* ordered Si0.5Ge0.5O2 (P21/c, no. 14): PBEsol volume 8.8 Å³ per atom
* Ti6NiZn (Pm-3, no. 200): PBEsol volume 15.0 Å³ per atom
* HfIn (Pm-3m, no. 221): PET-OMat-S (machine-learned potential) (remark: without LO-TO splitting) top optical phonon 142 cm⁻¹
* Pb3SnC2 (P-3m1): r2SCAN volume 25.2 Å³ per atom
* GaAl2PAs2 (P3m1, no. 156), +0.5% axial strain in the [0001] direction: PBEsol (remark: without LO-TO splitting) top optical phonon 418 cm⁻¹
* MoReSe4 (P-6m2, no. 187), lattice fixed to that of MoReS4: LDA density of states at the Fermi level 0.524 states/eV per atom
* ZrCoH3 (Cmcm), +3% biaxial strain in the (001) plane, other dimensions held: PBE net moment 0.16 μB per atom
* GaS, sheet, +0.8% uniaxial strain in its plane, at right angles to a shortest lattice vector: PBE calculated band gap 2.33 eV
* IrCo4Si10 (I4/mmm, no. 139): GFN1-xTB (tight binding) volume 14.2 Å³ per atom
* RuCo2NiSi8 (P4/mmm, no. 123): SevenNet-l3i5 (machine-learned potential) lowest optical phonon at the zone centre (negative if imaginary) 94.37 cm⁻¹
* CaSm (R-3m, no. 166): MACE-MPA-0 (machine-learned potential) lowest optical phonon at the zone centre (negative if imaginary) 52.90 cm⁻¹
* W3MoN4 (P3m1): PET-OMat-S (machine-learned potential) elastic constant C44 52.67 GPa
* ordered Hf0.25Ti0.75N (Pm-3m, no. 221): MACE-MPA-0 (machine-learned potential) shear modulus (Hill average) 149.3 GPa, Young's modulus (Hill average) 375.8 GPa, elastic constant C11 531.4 GPa, elastic constant C12 124.1 GPa, elastic constant C44 121.0 GPa, Poisson's ratio (Hill average) 0.259
* ordered Mg0.8Zn0.2O (C2/m, no. 12): MACE-MPA-0 (machine-learned potential) shear modulus (Hill average) 99.84 GPa, Young's modulus (Hill average) 245.7 GPa, Poisson's ratio (Hill average) 0.231, longitudinal speed of sound in a polycrystal 8.302 km/s, transverse speed of sound in a polycrystal 4.913 km/s, elastic Debye temperature 758.7 K
* ordered Hf0.25Zr0.75O2 (P-4m2, no. 115): HSE06@PBE calculated band gap 6.14 eV
* Hf3SnO8 (Cmmm): r2SCAN density 10.11 g/cm³, mean distance to the nearest neighbour 2.179 Å, lattice constant a 7.176 Å, lattice constant b 10.09 Å, lattice constant c 3.548 Å, mean distance from the Sn site to its 8 nearest neighbours 2.187 Å